We ran r2SCAN+rVV10 on Ru(EtCp)2 adsorbed on hydroxylated bixbyite In2O3(111), with 3.4 bridging OH per nm² (molecular adsorbate, areal density 0.56 nm⁻²) and found that its deformation energy of the surface is 0.05 eV, its deformation energy of the adsorbate is 0.02 eV, its interaction energy of the deformed adsorbate and surface is -1.30 eV and its nonlocal dispersion term of the adsorption energy is -0.73 eV. We ran r2SCAN+rVV10//rev-vdW-DF2 on the rearrangement of Hf(NH)Br$_3$* into Hf(HBr)NBr$_2$* on the Hf/N termination of HfN(100) (remark: the same calculation in rev-vdW-DF2 missed its lab check) and found that its activation barrier from the adsorbed reactant is 3.51 eV. We ran ωB97X-D3(BJ) on the gas-phase adduct of ScCl$_3$ with Si$_2$Cl$_6$ preceding the silylation step that forms Sc(SiCl$_3$)Cl$_2$ and SiCl$_4$ (multiplicity = 1) and found that its entropy at 298 K and 1 bar relative to the separated reactants is -160.2 J/(mol K), its Sc-Cl distance (additional bond between the two reactants) is 2.59 Å, its Sc-Cl Mayer bond order (additional bond between the two reactants) is 0.38 and its total Hirshfeld charge on the first reactant's atoms is -0.29 e. We ran hybrid DFT (HSE06) on self-trapped holes (a peroxide at charge +2) in amorphous InGaZnO4 of low density (5.53 g/cm³) (within a few Å of an O site at the valence band maximum, originally coordinated to one Ga (1.95 Å) and three Zn (1.97, 2.04, 2.08 Å)) (remark: a learned potential made the glass; not checked against measurements, and a related check on crystals missed; a single hole may be bound too weakly; one site in one model; includes a lasting rearrangement of the glass; a lower form of another sort isn't counted) and found that its transition level below conduction band (+2/+1) is 0.48 eV, its transition level below conduction band (+1/0) is 2.13 eV, its transition level above valence band (+2/+1) is 1.91 eV and its transition level above valence band (+1/0) is 0.26 eV. When the band of the Si-O stretch of OH bonded to Si (mixed with the bend of OH bonded to Si; motion of the slab's own bonds; the lower in wavenumber of 2 such; 2 modes per cell) at the reacting site after the step Ru(chd)(CO)3 → Ru(chd)(CO)2* + CO (chd = 1,3-cyclohexadiene) on SiO$_2$(101) (α-cristobalite, 4.9 single silanols/nm²) (cell area 1.6 nm²) is calculated with rev-vdW-DF2 (remark: the product may have lower forms), the mean length of the stretching bonds is 1.642 Å. When nitrogen trapped by the aluminum vacancy in trinickel aluminide (space group Pm$\bar{3}$m) is calculated with RPBE on rescaled r2SCAN geometries (remark: not checked against measurements; run without spin, though r2SCAN would give the crystal moments), the log10 of the vacancies per host atom needed to trap half of the N (100 °C) is -7.7, the log10 of the vacancies per host atom needed to trap half of the N (400 °C) is -5.2 and the log10 of the vacancies per host atom needed to trap half of the N (800 °C) is -4.0. We ran HISS on the point defect Mn$_{\mathrm{B}}$ in cubic boron nitride (total spin moment of 1 μB in the +1 charge state and 2 μB in the 0 charge state, with a metastable structure in the 0 charge state) (remark: a lower electronic state was found) and found that its mass-weighted displacement ΔQ between the charge states (+1/0) is 1.05 amu^½ Å and its largest displacement of an atom between the charge states (+1/0) is 0.11 Å. When a regular Si-O bond near the interface of SiO2 on 4H-SiC(11-20) (0.2 Å into the 4H-SiC from interface 1, total charge 0, reaction: Si-O + H2O → Si-OH + H-O) is calculated with RPBE + transition-state theory with a kT/h prefactor (remark: one path at one site in one model; may include a change elsewhere in the stack; not checked against measurements), the log10 of the zero-point-corrected forward rate per second (at 125 °C) is -31.8 and the log10 of the zero-point-corrected forward rate per second (at 400 °C) is -13.3. We ran LAK on r2SCAN geometries on an O atom (bonded to 4 Zn; 3.08 Å from the defect) at an O vacancy (charge 0; the missing O was bonded to 2 Ga and 1 Zn; nearest metals Ga at 1.5 Å, Ga at 1.7 Å, Zn at 2.0 Å, Zn at 3.5 Å and Ga at 3.6 Å) in amorphous In-Ga-Zn-O (In:Ga:Zn = 1:1:2) (remark: such values missed their lab check; a learned potential made the glass) and found that its quadrupole coupling C_Q of ¹⁷O is 1.92 MHz. When the V$_{\mathrm{Si}}$–O$_{\mathrm{i}}$ complex in zinc-blende Si$_{0.5}$Ge$_{0.5}$ (atomically ordered alloy, net magnetization 1 μB/cell (q = -1), 0 μB/cell (q = -2)) is calculated with HISS (remark: the same atoms are lower as another defect; this method missed its lab check), the transition level above valence band (-1/-2) is 1.10 eV and the transition level below conduction band (-1/-2) is 0.25 eV. We ran DFT (r2SCAN) on a free-standing 0.99 nm diameter [010] nanowire of PdSi (space group Pnma) (18 atoms per repeat, as Pd9Si9, 300 K, current along the wire, by projection on atomic spheres) and found that its share of the ballistic conductance (on the undercoordinated atoms) is 82.0 %. We ran PBEsol ΔSCF on r2SCAN+rVV10 geometries on a surface Al atom (bonded to F and 3 N; 1.7 Å below the adsorbate-free surface's top heavy atom) beside intact adsorbed EtSH on AlN(0001) with 3/4 ML of F (1 ML = one per top-layer Al atom) (at a coverage of 1.00/nm²) (remark: its lab check passed, but had no case like this; the slab has an unscreened polarization field; the slab's own field lowers the top's lines by roughly 0.55 eV against the substrate's; a bond of the surface opens) and found that its core-level Al 2p3/2 binding-energy shift (relative to the substrate's own line) is -0.40 eV. We ran HSE06 on r2SCAN geometries on MgZnO$_2$ (Pmc21) with 6.25% of the Zn sites occupied by Nb (1.3×10²¹ cm⁻³) (chemically ordered alloy, periodic neutral impurities, r2SCAN lattice of the undoped host, spin-orbit coupling neglected) (remark: this method missed its lab check) and found that its optical effective mass along a (undoped host with as many electrons in rigid bands) is 0.480 m_e, its optical effective mass along b (undoped host with as many electrons in rigid bands) is 0.496 m_e and its optical effective mass along c (undoped host with as many electrons in rigid bands) is 0.488 m_e. When the C$_{\mathrm{As}}$–V$_{\mathrm{As}}$ complex in zinc-blende gallium arsenide (space group F$\bar{4}$3m) (net magnetization 1 μB (q = -1), 0 μB (q = -2)) is calculated with r2SCAN + one-dimensional multiphonon theory with HSE06 coupling (remark: one charge is never the lowest (negative U); the pair isn't bound at some charges; one vibration describes it poorly; the carrier changes its orbital on the way; such values missed their lab check badly, and real capture can be far faster), the direct multiphonon capture cross-section at 300 K (electron capture at charge -1) is 6.5e-18 cm². We ran LAK on r2SCAN geometries on β-Ga$_2$O$_3$ (space group C2/m) doped with 6.3×10²⁰ cm⁻³ V substituting for 1.67% of the Ga (r2SCAN cell dimensions of the dopant-free crystal, periodic neutral dopants on 6-coordinate sites with O ligands, spin-orbit effects excluded) (remark: not checked against measurements) and found that its mean energy of the second-lowest minority-spin V d level in the conduction band (above the valence band edge) is 5.78 eV, its bottom of the second-lowest minority-spin V d level in the conduction band (above the valence band edge) is 5.59 eV, its top of the second-lowest minority-spin V d level in the conduction band (above the valence band edge) is 6.00 eV, its filling of the second-lowest minority-spin V d level in the conduction band is 0.0 % and its share on V of the second-lowest minority-spin V d level in the conduction band is 62 %. We ran LAK on r2SCAN geometries on an O atom (bonded to 1 Ga and 3 Zn; to 1 Ga and 2 Zn without the defect; 3.15 Å from the defect) at interstitial H (charge -1; as a hydroxyl; nearest metals Zn at 2.2 Å, Zn at 2.4 Å, Zn at 2.4 Å, Zn at 2.4 Å and Zn at 2.8 Å) in amorphous Ga-Zn-O with Ga:Zn = 1:5 (remark: such values missed their lab check; a learned potential made the glass; it may ionize in a larger cell; metals trap two of the electrons, and in HSE06 such forms are almost never as stable as charge +1; includes a lasting rearrangement of the glass) and found that its quadrupole coupling C_Q of ¹⁷O is 3.08 MHz.